First-principles data

r2SCAN predicts that Zr2RuCu (P4/mmm) has a states at the Fermi level of 0.73 per eV per atom.
r2SCAN gives W4B3 (C2/m) a unscreened plasma energy of free electrons of 6.62 eV, a least unscreened plasma energy over polarisations of 6.25 eV, a plasmonic quality −ε1/ε2 at 633 nm of 0.56, a sunlight absorbed by an opaque piece of 34 %, a daylight through a 10 nm film of 29 % and a width of hyperbolic range of 0.00 eV.
r2SCAN predicts that LaZnAl2 (Pnma) has an energy of formation of -0.45 eV per atom.
r2SCAN+rVV10 shifted to the HSE06 gap predicts that Cs3Sm3ZrS8 (R-3m) has a refractive index at long wavelengths of 2.22, an electronic permittivity of 4.91, a refractive index at 589 nm of 2.36, a birefringence at long wavelengths of 0.123, a birefringence at 589 nm of 0.167 and an onset of direct absorption at 1 per μm of 3.11 eV.